Formula & Symmetry & Case & Method & Remark & Defect formation enthalpy ΔH$_f$ [eV] \\
\hline
Hf3ZrN2 & P-3m1 & neutral N interstitial, 36-atom cell, from the pure elements & r²SCAN & doubtful & -3.61 \\
MoO$_{4}$P & No. 63 & neutral Mo interstitial, 48-atom cell, from the pure elements & GAM & not the ground state; doubtful: it includes the strain energy of another functional's geometry & 6.09 \\
CuBaSi & P2$_1$3 & neutral Si vacancy (VSi), 24-site supercell, all Δμ = 0 relative to the elemental phases & PBEsol & - & 1.54 \\
Ag$_2$Au & I4$_1$/amd & neutral Ag-on-Au antisite (AgAu), 24-atom supercell, Ag-rich conditions & TM & doubtful: it includes the strain energy of another functional's geometry & 0.00 \\